Simulation summary

Compound; Space group; Case; Method; Remark; Result
HfMg₂N₄Ti; P1; -; LDA; doubtful: it includes the strain energy of another functional's geometry; energy relative to the ordered P2/m structure -4.193 meV per atom
C₂Hf₂MoN; Imm2; -; HSE06; -; cell volume per atom 11.4 Å3/atom
ordered TiSi₀.₇₅Ge₀.₂₅; P2/m; ε_[100] = +4.5%, uniaxial; r2SCAN; doubtful; E(ε) − E(0) 9.783 meV per atom
AuMgSi₂Sr; I4̄m2; -; r2SCAN; -; formation energy per atom -0.53 eV/atom
ScZrNi4Al2; P-6m2; -; TM; -; cell volume per atom 14.3 Å3/atom
GeLi₂Te₃; Imm2; -; HSE06; -; computed minimum direct band gap 0.731 eV
As₂BiLi₁₂P; Imm2; ε_[010] = -3.6%, uniaxial; r²SCAN+D4; -; electron effective mass m* 0.29 m_0
CuSnSb2; I-42d; at 1.5 GPa; BEEF-vdW; -; electronic DOS in a window of about ±0.2 eV centered on the Fermi energy 0.546 states/eV per atom
C₁₈H₁₆S₂; P2₁/c; -; rVV10; -; computed minimum direct band gap 2.598 eV
Hg4ZnSeTe4; R3m; -; PBEsol; -; cell volume per atom 32.1 Å3/atom
La₂NP; P4/nmm; 2 GPa; PET-MAD-S 1.6 (machine-learned potential); -; cell volume per atom 23.4 Å3/atom
OSe₃Sr₄; P4/mmm; -; PBEsol; -; cell volume per atom 27.1 Å3/atom
As₂O₇Si; P6₃/m; -; MACE-MPA-0 (machine-learned potential); without LO-TO splitting; ω_max(Γ) 987 cm^-1
Al₄Cu₂Rh; Cmmm; biaxially strained by -1% in the (001) plane; PET-OMat-S (machine-learned potential); -; cell volume per atom 14.4 Å3/atom
Mg2Hg2S3Se; C2/m; -; PBEsol; -; Hg-site bond length averaged over the 6 nearest neighbours 2.776 Å
C₆H₄BCl₃N₂Se; C2/m; -; r²SCAN+D3(BJ)+SOC; -; formation energy per atom -0.26 eV/atom